Simulation summary

| Formula | Space group | System | Functional | Remark | Result |
|---|---|---|---|---|---|
| MoNbS4 | P-3m1 | - | HSE06 | doubtful: it includes the strain energy of another functional's geometry | formation energy -1.0 eV per atom |
| In3Cs3P2 | R-3m | - | PET-MAD-S 1.6 (machine-learned potential) | - | volume 34 Å³ per atom |
| Ni2MgTe3 | P6322 | (0001) biaxial strain, ε = +1.6% | PET-OMat-S (machine-learned potential) | - | volume 21 Å³ per atom |
| ReTe2 | P63/mmc | - | r²SCAN | - | density of states within about 0.2 eV of the Fermi level 0.703 states/eV per atom |
| Ni3Pt4Ir | I4/mmm | - | PBEsol | - | net magnetic moment 0.3 μB per atom |
| CmSe2 | P4/nmm | - | HSE06 | - | computed band gap 0.0 eV |
| TiSrBaSe4 | P21/m | - | SevenNet-0 (machine-learned potential) | - | formation energy -1.7 eV per atom |
| Pb2Ca2Sb2Se | I4/mmm | - | PBEsol | - | volume 33 Å³ per atom |
| WRhNi2 | I4/mmm | -1.5% biaxial strain in the (100) plane | HSE06 | - | computed band gap 0.0 eV |
| CdAg3KC6N6 | P312 | (0001) biaxial strain, ε = +1% | r²SCAN | - | strain normal to the (0001) plane -0.601 % |
| CuPd7 | I4/mmm | lattice parameters set to Ag7Cu values | r²SCAN | - | elastic constant C33 101.8 GPa; elastic constant C44 36.99 GPa; Poisson's ratio (Hill average) 0.358; longitudinal speed of sound in a polycrystal 3.340 km/s; transverse speed of sound in a polycrystal 1.570 km/s; elastic Debye temperature 206.3 K |
| V2PtS6 | C2/m | ε_[010] = -1%, uniaxial | rVV10 | - | density of states within about 0.2 eV of the Fermi level 0.191 states/eV per atom; energy relative to the unstrained cell 0.797 meV/atom; uniaxial stress, positive in tension -1.481 GPa |
| GeHfO3 | Pm-3m | at a pressure of 3 GPa | BLYP | doubtful | hole mass (harmonic mean over directions) 1.633 m_e |
| CuGeP2 | I-42d | - | SevenNet-l3i5 (machine-learned potential) | - | shear modulus (Hill average) 24.85 GPa; Young's modulus (Hill average) 68.37 GPa; elastic constant C11 109.0 GPa; elastic constant C12 86.23 GPa; elastic constant C13 79.55 GPa; elastic constant C33 114.9 GPa |
| ZnLiKO2 | C2/m | ε_[001] = +3.6%, uniaxial | optB86b-vdW | - | computed band gap 2.3 eV |
| Pb3TeSeI2 | Cm | - | HSE06 | - | formation energy -0.6 eV per atom |
| MgRhCo2C | P4/mmm | +2.25% biaxial strain in the (001) plane, other dimensions held | r²SCAN | - | density of states within about 0.2 eV of the Fermi level 0.503 states/eV per atom; spin polarisation near the Fermi level -15.80 %; largest spin moment on one atom 1.407 μB |
| C30H32N2O2 | P-1 | at 4 GPa | rVV10 | doubtful: the cell isn't fully relaxed | lowest optical phonon at the zone centre (negative if imaginary) 71.38 cm⁻¹ |
| CoCuAl | Imma | - | PBEsol | - | lattice constant a 4.593 Å; lattice constant b 4.707 Å; lattice constant c 6.768 Å; density 6.785 g/cm³; mean distance to the nearest neighbour 2.459 Å |
| HgCu2SiSSe3 | Cm | - | PBEsol | - | median energy of the optical transitions 3.049 eV |
| MnFe2Ni5 | Cmmm | - | MACE-MPA-0 (machine-learned potential) | - | bulk modulus 181 GPa |
| In2NiCu4Ag | Pm | - | r²SCAN | - | formation energy 0.0 eV per atom |
| Pt6TiY | P4/mmm | - | r²SCAN | - | formation energy -1.0 eV per atom |
| Au4Zr | I4/m | (001) biaxial strain, ε = +2% | HSE06 | - | density of states within about 0.2 eV of the Fermi level 0.199 states/eV per atom; energy relative to the unstrained cell 2.739 meV/atom; mean in-plane stress, positive in tension 1.331 GPa |